clean W(110), reaction Mo(PhEt)2 → C16H19Mo* + H* (by C-H scission; Mo(PhEt)2 = bis(ethylbenzene)molybdenum) at a full inhibitor layer of acetylacetone (enol) (bound by Hacac → C5H7O2* + ½ H2; 2.7 per nm²), cell footprint 1.48 nm² / r2SCAN+rVV10 (remark: an unconfirmed saddle) / transition-state C–H distance (reacting atoms): 1.54 Å / transition-state H–W distance (reacting atoms): 1.82 Å / transition-state C–W distance (reacting atoms): 2.47 Å
bond cleavage in SiCl2SiCl3* yielding SiCl3* and SiCl2* on a hexagonal MoSi2(10-11) surface terminated by Si atoms / rev-vdW-DF2 (remark: not checked against measurements) / energy of reaction with all species adsorbed separately: -0.75 eV
ZrAl [Cmcm], 0.2 at.% excess Zr / r2SCAN + transition-state theory with r2SCAN vibrations (remark: this method missed its lab check on diffusion in compounds; a lower path may exist) / activation energy for net-transport (non-tracer) diffusion of Al along the c axis at 300 °C: 2.12 eV / log₁₀ of the c-axis Al diffusivity for net mass transport (not the tracer diffusivity) in cm²/s at 100 °C: -33.6 / log₁₀ of the c-axis Al diffusivity for net mass transport (not the tracer diffusivity) in cm²/s at 300 °C: -23.7 / log₁₀ of the c-axis Al diffusivity for net mass transport (not the tracer diffusivity) in cm²/s at 400 °C: -20.9 / D0,c(Al), net-transport diffusivity, not tracer: 9e-06 cm²/s / ΔV* for Al diffusion ∥ c (net transport, not tracer): 0.51 atomic volumes
GaAl7N8 [Cm, no. 8], aluminum-site zirconium, ordered alloy, Wyckoff position 4b, coordinated by 4 N at an average distance of 1.89 Å / hybrid DFT (HSE06) (remark: less sure for a partly filled d or f shell; a charge may not be stable; a lower state may be missing; the host's gap may be too narrow; this method missed its lab check) / (0/2-) level relative to the valence band maximum: 5.18 eV / (0/2-) level's depth below the conduction band minimum: 0.05 eV
the reaction CH2N* → HCN* + H* on Ir(111) / rev-vdW-DF2 (remark: not checked against measurements) / energy of reaction with all species adsorbed separately: 0.27 eV
alpha-quartz silica [P3221, no. 154], silicon-site phosphorus, charge 0, spin 1/2, about C2 symmetry, nucleus: P with 4 O at 1.59 to 1.67 Å, part of the defect and with the most spin / PBEsol on HSE06 geometries (remark: this charge is never the stable one; the isotropic part lacks core polarization; in a test radical the isotropic part was over 25% off the all-electron value) / isotropic component of the phosphorus-31 hyperfine tensor: 3002 MHz / dipolar ³¹P hyperfine coupling T (A∥ = A_iso + 2T): 120 MHz
interstitial N at the (211) twin boundary in θ-CuAl2, solute coverage of 2.71 nm⁻² / DFT (r2SCAN) (remark: may include another fault beside the boundary) / min. N-Al interatomic distance, d_min: 1.85 Å / expansion normal to the boundary relative to the clean boundary: 0.11 Å
copper solute at the Σ7 CSL symmetric tilt boundary (321)[-111] in fcc aluminum, area per solute atom of 1.19 nm² / DFT (r2SCAN) (remark: not checked against measurements) / E_seg^FS (substitutional site in bulk Al → as-cleaved surface site, negative = bound): -0.08 eV
K atom dissolved interstitially in amorphous TiO2, q = +1, average of the lowest-energy sites of the cells / DFT (r2SCAN) (remark: this method missed its lab check; a learned potential made the glass) / minimum interatomic distance to K: 2.51 Å
cobalt disilicide(311) slab [Fm-3m, no. 225], outer planes as cut: Si/Si/Co/Si at depths of 0.0/0.8/1.2/1.6 Å / r2SCAN+rVV10//rev-vdW-DF2 (remark: not checked against measurements) / surface energy σ (at mid-range chemical potentials): 2.17 J m-2
single gas-phase pair of neutral Na and Rb atoms, most stable electronic state found, E = 0 for the dissociated atoms / scalar-relativistic Hartree-Fock (remark: not checked against measurements) / E_int at R = 0.5 Å: 864.4 eV / E_int at R = 0.6 Å: 507.4 eV / E_int at R = 0.7 Å: 299.3 eV / E_int at R = 0.8 Å: 184.3 eV / E_int at R = 0.9 Å: 120.2 eV / E_int at R = 1 Å: 82.49 eV
amorphous HfO2 with 6.7 OH per nm², reaction O-H* + HfCp2Cl2 → O-Hf(C5H5)2Cl* + HCl (HfCp2Cl2 = dichlorobis(cyclopentadienyl)hafnium), 1.19 nm² cell / rev-vdW-DF2//r2SCAN+rVV10 (remark: not checked against measurements; one patch of a glass that a learned potential made) / ΔE_rxn (separated reactants → adsorbed products): -0.58 eV / ΔEr for non-interacting reactants going to non-interacting products: -0.13 eV / desorption energy E_des of the gas-phase product: 0.46 eV
bare anatase TiO2(001), surface Ti atom (bonded to 5 O; 0.6 Å below the surface's top heavy atom; one of 9 alike) / PBEsol ΔSCF on r2SCAN+rVV10 geometries (remark: the real surface's full reconstruction is left out; its calibration, in a metal, may not carry over; less sure, as electrons probably drifted into a level that the hole pulls down; less sure for a transition metal in a compound) / Ti 2p3/2 binding energy (referenced to the vacuum level, calibrated to one measured line): 462.19 eV
cleavage of the MoSF–F bond in gas-phase MoSF2 / r2SCAN-D4//ωB97X-D3(BJ) (remark: not checked against measurements) / bond dissociation energy at 0 K: 5.42 eV
dissociative attachment process e + ScH2 → H⁻ + ScH in the gas phase / ωB97M-V//ωB97X-D3(BJ) (remark: not checked against measurements; a ground state's spin is unsure; spin-contaminated) / reaction threshold energy from thermochemistry at 0 K: 1.98 eV
clean Mo(110), reaction [C5H4N]* + Mo(CO)6 → [C5H4N]Mo(CO)5* + CO at a full inhibitor layer of pyridine (bound by pyridine → C5H4N* + ½ H2; 4.6 per nm²), 1.54 nm² supercell, gas pressure 10 Pa / transition-state theory on r2SCAN+rVV10 (remark: not checked against measurements; a higher saddle may lie on the way; from a constrained structure, not a true saddle; with estimated vibrations) / Arrhenius activation energy at 250 °C, relative to the adsorbed state: 3.11 eV / log10 A (s⁻¹), reaction from the adsorbed state, 250 °C: 9.0 / log10 k_fwd (k_fwd in s⁻¹, adsorbed reactant) at 250 °C: -21.0 / log10 of the reverse rate constant in s⁻¹ at 250 °C: -5.9 / log10 γ (γ = reaction probability per collision) at 250 °C: -34.3